First-principles data

| Compound | Symmetry | Case | Theory | Remark | Result |
|---|---|---|---|---|---|
| amorphous In-Ga-Zn-O (In:Ga:Zn = 1:3:6) | - | Zn atom (bonded to 4 O; 2.27 Å from the defect) at interstitial H (charge -1; as a hydroxyl; nearest metals Zn at 2.3 Å, Zn at 2.4 Å, Ga at 2.6 Å, Zn at 2.6 Å and In at 3.0 Å) | LAK on r2SCAN geometries | such values missed their lab check; a learned potential made the glass; metals trap two of the electrons, and in HSE06 such forms are almost never as stable as charge +1; includes a lasting rearrangement of the glass | C_Q(⁶⁷Zn) -27.4 MHz |
| SiHMe3 adsorbed on bare θ-TaN(0001), ending in Ta | - | intact molecule, surface coverage 1.12 nm^-2 | vdW-DF2 | the same calculation in r2SCAN+rVV10 missed its lab check; the surface is metastable, as it has a lower form; at best metastable, as a reacted form is lower in r2SCAN+rVV10 | adsorption energy E_ads (negative = exothermic) -0.65 eV |
| InNi2Lu2 | Cmmm, no. 65 | cell chosen so that a < b | RPBE | - | unit-cell parameter a 3.9225 Å; lattice parameter b 14.1923 Å; cell length c 3.6466 Å |
| gallium nitride | - | native N interstitial neighboring Sc on the Ga site, charge +2, spin 1/2, about Cs symmetry, nucleus: Ga with 4 N at 1.92 to 1.97 Å, 4.68 Å from the atom with the most spin, mean of 2 alike | HSE06 hybrid DFT | - | N↑ − N↓ in the atom's Voronoi cell 0.001 electrons; l = 1 component of the spin population in the atom's PAW sphere 0.001 electrons |
| 4H-SiC | P63mc | Be on Si's site next to Mg on Si's site, on the quasi-cubic site of Si and the quasi-cubic site of Si, net spin 0 μB at charge -2 and 1 μB at charge -3, in a metastable form at charge -3 | HISS | the spin is unsure; the pair isn't bound at some charges; this method missed its lab check | (2−/3−) triple acceptor level above the valence band 1.63 eV; (2−/3−) triple acceptor level below the conduction band 2.05 eV |
| magnesium oxide | - | Au on the Mg site, total spin moment of 0 μB in the +3 charge state and 1 μB in the +2 charge state | r2SCAN meta-GGA | - | configuration coordinate displacement ΔQ for the +3/+2 transition 1.46 amu^½ Å; max. atomic displacement, +3/+2 0.21 Å |
| gaseous ZrF3 | - | name: zirconium trifluoride | G0W0@ωB97X-D3(BJ)//ωB97X-D3(BJ) | not checked against measurements | negative of the energy of occupied level 7 relative to vacuum, counted from the highest, degenerate levels grouped 38.1 eV; negative of the energy of occupied level 8 relative to vacuum, counted from the highest, degenerate levels grouped 39.0 eV; negative of the energy of occupied level 9 relative to vacuum, counted from the highest, degenerate levels grouped 40.1 eV |
| cation-codoped polar orthorhombic ZrO2 containing Si (3.12% of cation sites) and Ce (3.12% of cation sites) | - | no applied stress, random alloy modelled by one Zr30SiCeO64 SQS, single-domain, axis convention: 1 the longest axis, 3 parallel to P on the fluorite-referenced branch | DFT-LDA | not checked against measurements; uncertain, as one strain is very soft | piezoelectric strain constant d33 -3.9 pm/V; piezoelectric strain constant d31 -1.0 pm/V; piezoelectric strain constant d32 -3.1 pm/V; piezoelectric strain constant d15 -2.3 pm/V; piezoelectric strain constant d24 11.5 pm/V |